ZrNi4P2 (#136), neutral nickel vacancy defect, 28-atom cell | HSE06 | D(E) averaged from about 0.4 eV below to about 0.4 eV above EF 0.495 states/eV per atom